harmonic transition-state theory on rev-vdW-DF2 predicts that CH2NH2* dissociation to CH2NH* + H* on Si-terminated RhSi(011), a MnP-type structure indexed with b < a < c (remark: this method missed its lab check on barriers) has a decadic logarithm of the forward rate coefficient in s⁻¹ at 200 °C of 4.6, a decadic logarithm of the forward rate coefficient in s⁻¹ at 300 °C of 6.1, a decadic logarithm of the forward rate coefficient in s⁻¹ at 400 °C of 7.1 and a log10(k_rev/s⁻¹) at 300 °C, per site at unit coverages of 7.0. r2SCAN gives polar orthorhombic (Pca21) Hf0.5Zr0.5O2 with Ti on 6.25% of the cation sites ((001) film, -3% biaxial strain, one Hf15Zr15Ti2O64 SQS) (remark: not checked against measurements) a cell parameter a of 5.107 Å, a unit-cell dimension along the b axis of 4.880 Å and a c-axis lattice constant of 5.161 Å. rev-vdW-DF2//r2SCAN+rVV10 gives the reaction Mg(C5H5)2(g) → MgC5H5* + C5H5* (dissociative adsorption; MgC5H5 goes to the N atom and C5H5 to the Ga atom) at two bonded surface atoms (bare Ga and bare N) on clean GaN(10-10) (1.32 nm² cell) (remark: not checked against measurements) a reaction energy relative to the separated reactants, product at the best site found of -1.17 eV. transition-state theory on optB88-vdW//r2SCAN+rVV10 predicts that tetrakis(dimethylamido)hafnium adsorbed on a full inhibitor layer of ethanol (bound by EtOH → C2H5O* + ½ H2; 5.7 per nm²), less one molecule per cell, on bare Ru(0001) slab (A = 1.57 nm² per cell) (remark: not checked against measurements; the inhibitors move aside, over an unknown barrier; with estimated vibrations) has a log10(k_des/s⁻¹) for molecular desorption at 150 °C of 12.6. r2SCAN predicts that an O atom (bonded to 1 In and 2 Ga; 2.68 Å from the defect) at an O vacancy (charge 0; the missing O was bonded to 1 In, 2 Ga and 1 Zn; nearest metals Ga at 1.5 Å, Zn at 1.7 Å, Ga at 2.4 Å, In at 2.5 Å and In at 3.5 Å) in a-InGaZnO4 (cooling rate 270 K/ps) (remark: such values missed their lab check; a learned potential made the glass) has a ¹⁷O quadrupolar coupling constant C_Q of -5.29 MHz and a ηQ of 0.75. ωB97M-V//r2SCAN+rVV10 with a CCSD(T) cluster correction predicts that the etch step (*Ge)(*Si)(*SiH)SiF + HF(g) → (*Ge)(*Si)SiF2 + *SiH2 (HF breaking the Si-Si dimer bond; Ge in place of one of the site's Si neighbours) on Si(100) 2×1 with both atoms of every dimer bearing one H (surface area of 1.18 nm² per cell) (remark: not checked against measurements) has an adsorption energy E_ads prior to reaction, with negative values for exothermic adsorption of -0.35 eV and a reaction energy referenced to the separated reactants of -1.57 eV. r2SCAN gives a Zn atom (neighbours O at 1.92, 1.96, 2.03 and 2.49 Å; nearest metal Ga at 2.82 Å; 1.78 Å from the defect) at an O vacancy (charge +1; the missing O was bonded to 1 In, 1 Ga and 2 Zn; nearest metals Ga at 1.6 Å, Zn at 1.8 Å, In at 2.6 Å, Zn at 2.8 Å and Ga at 3.4 Å) in non-crystalline In–Ga–Zn oxide with [In]:[Ga]:[Zn] = 1:3:2 (remark: a learned potential made the glass; this form is never the stable one in HSE06) a s-orbital spin population in the atom's PAW sphere of 0.018 electrons, a p-orbital spin population in the atom's PAW sphere of 0.022 electrons and a d-orbital spin population in the atom's PAW sphere of 0.010 electrons. optB88-vdW//PBE0-D3(BJ) predicts that the gas-phase reaction Al(CH2CHCH2)(N(CH3)2)2 → Al(CH2CHCH)(N(CH3)2) + HN(CH3)2 (remark: not checked against measurements) has a reaction enthalpy ΔrH at T = 298 K of 168.5 kJ/mol. r2SCAN on r2SCAN+rVV10 geometries predicts that the reaction Si-O + NH3 → Si-NH2 + H-O of one molecule with one Si-O bond in Si27C18O45H54 model of porous organosilicate glass (SiCOH) with two methyls for every three silicon atoms (one bond chosen for a low TS, 1.64 Å long, coordination 3 O + 1 C at the attacked Si and 2 Si at the leaving O, angle at that O 128°) (remark: the same calculation in r2SCAN+rVV10 missed its lab check on reaction energies; the glass is a bond-switching model) has a reaction energy relative to the gas-phase molecule and the pristine glass (negative = exothermic) of 0.21 eV. transition-state theory on ωB97M-V//r2SCAN+rVV10 gives methoxo(methyl)bis(methylcyclopentadienyl)hafnium adsorbed on a full inhibitor layer of butylphosphonic acid (bound by BuPO3H2 + OH* → PC4H10O3* + H2O; 3.4 per nm²), less one molecule per cell, on non-crystalline SiO2 with 4.1 surface OH groups per square nanometer (A = 1.45 nm² per cell) (remark: not checked against measurements; a better pose may have been missed; one patch of a glass that a learned potential made; the slab has a lower form; with estimated vibrations) an activation energy for molecular desorption from the Arrhenius equation at 250 °C of 0.89 eV, a log10(k_des/s⁻¹) for molecular desorption at 150 °C of 8.1, a log10(k_des/s⁻¹) for molecular desorption at 250 °C of 10.2 and a log10(k_des/s⁻¹) for molecular desorption at 350 °C of 11.5. PBE0-D3(BJ) on r2SCAN+rVV10 geometries predicts that the reaction Si-CH3 + H2 → Si-H + CH4 of one molecule with one Si-CH3 bond in organosilicate glass (SiCOH) with one methyl group to each Si (modelled as Si22C22O33H66) (at one 1.85 Å bond picked as typical, with the attacked Si bonded to 3 O and 1 C, and the leaving C to 3 H and 1 Si at angles of 110°, 111° and 112° to the bond) (remark: barely checked against measurements; the glass is a bond-switching model; other bonds change too; probably about 0.2 eV too low, to judge by coupled cluster on molecules) has a transition-state energy relative to the gas-phase molecule and pristine glass of 3.05 eV and an activation energy relative to the molecule's lowest-energy state next to the bond of 3.06 eV. rev-vdW-DF2 gives the (112) slab of tetragonal MoSi2 with one Ga atom substituted at the Mo site 3.1 Å below its Si-terminated surface a Δz of Ga from the topmost clean-surface atoms (positive outward) of -3.25 Å, a Ga displacement from the ideal lattice site of 0.18 Å, a shortest d(Ga–Si) of 2.55 Å, a shortest d(Ga–Mo) of 3.04 Å, a Bader charge on Ga of 0.12 e and a largest shift in a host atom's position of 0.34 Å. harmonic transition-state theory on optB88-vdW//rev-vdW-DF2 predicts that the conversion of H2O* + O* into 2 OH* on the W(110) slab (remark: the same calculation in rev-vdW-DF2 missed its lab check on barriers; a lower minimum lies just before the saddle) has a log10 of the forward reaction rate per site in s⁻¹ at unit coverages and 200 °C of 8.8, a log10 of the forward reaction rate per site in s⁻¹ at unit coverages and 300 °C of 9.4 and a log10 of the forward reaction rate per site in s⁻¹ at unit coverages and 400 °C of 9.7. r2SCAN+rVV10 predicts that a C atom (bonded to O and W, and to 3 Mo of the surface; C-O 1.26 Å, C-W 2.23 Å, C-surface Mo 2.08 to 2.60 Å) of intact adsorbed W(CO)6 on bare Mo(110) (coverage 0.89 per nm²) (remark: partly dissociated, with a bond stretched by over 18%) has a height h above the top non-H atom of the adsorbate-free slab of 1.7 Å. r2SCAN+rVV10 gives the reaction Si-N + HF → Si-F + H-N of one molecule with one Si-N bond in amorphous Si4O5N2 (at one 1.62 Å bond picked for a low transition state, with the attacked Si bonded to 3 N and 1 O, and the leaving N to 2 Si at an angle of 142° to the bond) (remark: a learned potential made the glass; the highest of 3 saddles; the attacked bond doesn't fully break; a higher saddle may lie on the way) a calculated supercell bandgap at the Γ point in the transition state of 4.57 eV. HSE06 on r2SCAN geometries predicts that a Ga atom (bonded to 4 O at 1.83 to 1.88 Å) (the 3rd highest in coupling of 3 such) in amorphous Ga-Zn oxide (Ga:Zn = 1:2) (defect-free, quenched sample 2) (remark: such values missed their lab check; a learned potential made the glass) has a C_Q(⁷¹Ga) of -11.2 MHz.